Computed values

DFT-r2SCAN predicts that a neutral Ni-on-As antisite (5-fold site) in Y2Ni4CuAs3 (P-4m2) (30-atom cell) (remark: doubtful: the average over energy may be far from the value at the Fermi level itself, and can even change the other way) has a D(E) averaged from about 0.4 eV below to about 0.4 eV above EF of 0.612 states/eV per atom.